Q: What does r2SCAN give for Mg2Pt9Sn (P4/mmm)?
A: The interband imaginary permittivity ε″ at 3 eV is 14 and the interband imaginary permittivity ε″ at 5 eV is 6.7.

Q: What does r2SCAN give for LaNiPdSbAs (P4/nmm, no. 129)?
A: The interband imaginary permittivity ε″ at 0.5 eV is 73, the interband imaginary permittivity ε″ at 0.75 eV is 37, the interband imaginary permittivity ε″ at 1 eV is 21, the interband imaginary permittivity ε″ at 1.25 eV is 14, the interband imaginary permittivity ε″ at 1.5 eV is 16 and the interband imaginary permittivity ε″ at 2 eV is 15.

Task: estimate the r2SCAN result for Rh₁₈Zn₁₁B₈ (P4/mbm, no. 127).
Answer: interband imaginary permittivity ε″ at 3 eV 11 and interband imaginary permittivity ε″ at 5 eV 8.0

Q: What does r2SCAN+rVV10 give for Ca2BiAs2 (P4/mbm)?
A: The interband imaginary permittivity ε″ at 3 eV is 9.4 and the interband imaginary permittivity ε″ at 5 eV is 8.6.

Q: What does r2SCAN give for CaPtGe₂ (Cmcm, no. 63)?
A: The interband imaginary permittivity ε″ at 0.5 eV is 46, the interband imaginary permittivity ε″ at 0.75 eV is 29, the interband imaginary permittivity ε″ at 1 eV is 22, the interband imaginary permittivity ε″ at 1.25 eV is 18, the interband imaginary permittivity ε″ at 1.5 eV is 12 and the interband imaginary permittivity ε″ at 2 eV is 9.0.

Q: What does r2SCAN give for ErPdIn (P-62m)?
A: The interband imaginary permittivity ε″ at 3 eV is 10 and the interband imaginary permittivity ε″ at 5 eV is 6.9.

Q: What does r2SCAN give for Ta3AlB4 (Pmmm)?
A: The interband imaginary permittivity ε″ at 0.5 eV is 50, the interband imaginary permittivity ε″ at 0.75 eV is 39, the interband imaginary permittivity ε″ at 1 eV is 28, the interband imaginary permittivity ε″ at 1.25 eV is 20, the interband imaginary permittivity ε″ at 1.5 eV is 16 and the interband imaginary permittivity ε″ at 2 eV is 24.

Q: What does r2SCAN give for FeCuP₆ (C2/m, no. 12)?
A: The interband imaginary permittivity ε″ at 0.5 eV is 31, the interband imaginary permittivity ε″ at 0.75 eV is 22, the interband imaginary permittivity ε″ at 1 eV is 17, the interband imaginary permittivity ε″ at 1.25 eV is 17, the interband imaginary permittivity ε″ at 1.5 eV is 17 and the interband imaginary permittivity ε″ at 2 eV is 16.

Task: estimate the r2SCAN result for ScRhSi (Pnma, no. 62).
Answer: interband imaginary permittivity ε″ at 0.5 eV 29, interband imaginary permittivity ε″ at 0.75 eV 39, interband imaginary permittivity ε″ at 1 eV 26, interband imaginary permittivity ε″ at 1.25 eV 26, interband imaginary permittivity ε″ at 1.5 eV 18 and interband imaginary permittivity ε″ at 2 eV 17

Q: What does r2SCAN give for Zn₆InGa₁₂ (R3̄m, no. 166)?
A: The interband imaginary permittivity ε″ at 3 eV is 7.8 and the interband imaginary permittivity ε″ at 5 eV is 2.0.

Task: estimate the r2SCAN result for CsRbAlF₆ (P3m1, no. 156).
Answer: interband imaginary permittivity ε″ at 3 eV 0.00 and interband imaginary permittivity ε″ at 5 eV 0.00

Task: estimate the r2SCAN result for Ag₈Zn₃Al₂ (C2/m, no. 12).
Answer: interband imaginary permittivity ε″ at 3 eV 8.6 and interband imaginary permittivity ε″ at 5 eV 3.7